DFT results

## cesium hexafluoroiodate(V) (space group R$\bar{3}$m)
SevenNet-0 (machine-learned potential) results
energy of formation: -1.91 eV/atom

## ordered CuIn$_{0.5}$Ga$_{0.5}$S$_{2}$ (space group I$\bar{4}$), -1.5% uniaxial deformation along [110]
r2SCAN results
remark: without LO-TO splitting
top optical phonon: 344 cm-1

## PdAl (space group P213), +1.5% shear strain between [110] and [001]
MACE-MPA-0 (machine-learned potential) results
remark: without LO-TO splitting
top optical phonon: 301 cm-1

## platinum monoboride (space group P4/nmm)
PBEsol results
remark: doubtful
resistivity from phonons at 300 K (in the basal plane): 12.13 μΩ cm
electrons' mean free path at 300 K: 7.237 nm